Simulation summary

| crystal | case | functional | remark | result |
|---|---|---|---|---|
| non-crystalline Si3N4 with 4.3 surface NH2 and 4.3 surface NH per square nanometer | reaction [C5HF6O2]* + Hf(NMe2)4 → NMe2* + [C5HF6O2]Hf(NMe2)3 (Hf(NMe2)4 = tetrakis(dimethylamido)hafnium) at a full inhibitor layer of hexafluoroacetylacetone (enol) (bound by Hhfac + NH2* → C5HO2F6* + NH3; 1.7 per nm²), less one molecule per cell,, 1.16 nm² slab cell, gas phase at 10 Pa | transition-state theory on HSE06-D3(BJ)//r²SCAN+rVV10 | not checked against measurements; from a constrained structure, not a true saddle; its edge-sharing tetrahedra may be unusually reactive; one patch of a glass that a learned potential made; the slab has a lower form; with estimated vibrations | lg(k/s⁻¹) for the reaction starting from the adsorbed state, 250 °C -16.9 |
| amorphous SiO2 surface with an OH density of 4.1 nm⁻² | reaction O-[C5H13O2Si]* + MoO2Cl2 → O-MoOCl2(O[C5H13O2Si])* at a full inhibitor layer of trimethoxy(propyl)silane (bound by Si(nPr)(OMe)3 + H* → SiC5H13O2* + CH4O; 2.8 per nm²), 1.45 nm² slab cell, gas phase at 10 Pa | transition-state theory on rev-vdW-DF2//r²SCAN+rVV10 | not checked against measurements; one patch of a glass that a learned potential made; the slab has a lower form; with estimated vibrations | lg(k/s⁻¹) for the reaction starting from the adsorbed state, 400 °C 2.3 |
| amorphous HfO2 surface with an OH density of 6.7 nm⁻² | reaction MoO2Cl2 → MoO2Cl* + Cl* at a full inhibitor layer of aniline (bound by aniline + OH* → C6H6N* + H2O; 4.2 per nm²), 1.19 nm² slab cell, gas phase at 10 Pa | transition-state theory on rev-vdW-DF2//r²SCAN+rVV10 | not checked against measurements; an unconfirmed saddle; one patch of a glass that a learned potential made; with estimated vibrations | lg(k/s⁻¹) for the reaction starting from the adsorbed state, 400 °C 1.1 |
| clean ruthenium (0001) surface | reaction Hf(OtBu)4 → Hf(OtBu)3* + OtBu* (Hf(OtBu)4 = tetrakis(tert-butoxo)hafnium) at a full inhibitor layer of 3-hexyne (bound by hexyne → C6H9* + ½ H2; 3.2 per nm²), less one molecule per cell,, 1.57 nm² slab cell, gas phase at 10 Pa | transition-state theory on optB88-vdW//r²SCAN+rVV10 | not checked against measurements; from a constrained structure, not a true saddle; the inhibitors move aside, over an unknown barrier; with estimated vibrations | lg(k/s⁻¹) for the reaction starting from the adsorbed state, 250 °C -19.0 |
| amorphous Al2O3 with 7.2 OH per nm² | reaction O-H* + RuCpEt(CO)2 → O-Ru(C5H5)(CO)2* + C2H6 (RuCpEt(CO)2 = dicarbonyl(cyclopentadienyl)(ethyl)ruthenium), 1.11 nm² cell, gas at 10 Pa | transition-state theory on HSE06-D3(BJ)//r²SCAN+rVV10 | r2SCAN+rVV10 missed its lab check on sticking probabilities; includes a surface proton's move; one patch of a glass that a learned potential made; the saddle may be that of another motion; the slab has a lower form; with estimated vibrations | lg(k/s⁻¹) for the reaction starting from the adsorbed state, 250 °C -4.1 |
| clean tungsten (110) surface | reaction HfCp(NMe2)3 → Hf(C5H5)(NMe2)2* + NMe2* (HfCp(NMe2)3 = (cyclopentadienyl)tris(dimethylamido)hafnium) at a full inhibitor layer of octylphosphonic acid (bound by OctPO3H2 → PC8H18O3* + ½ H2; 5.4 per nm²), less one molecule per cell,, 1.48 nm² slab cell, gas phase at 10 Pa | transition-state theory on optB88-vdW//r²SCAN+rVV10 | not checked against measurements; a surface atom is drawn up, over an unknown barrier; from a constrained structure, not a true saddle; the inhibitors move aside, over an unknown barrier; the reference layer relaxed to a lower form; with estimated vibrations | lg(k/s⁻¹) for the reaction starting from the adsorbed state, 250 °C -79.5 |